BFGaNaO3 (space group P-6, No. 174) | HSE06 | calculated Eg 6.11 eV
As2SeS2 (space group P21/c) | strained cells' stresses (r²SCAN+rVV10) | longitudinal (P-wave) modulus fed into AMSET 40 GPa
La2O2(O2) (space group P-1) | r²SCAN+rVV10 | ΔEf -3.08 eV/atom
CoNbPb (space group F-43m, No. 216) | r²SCAN | average volume per atom 18.2 A^3/atom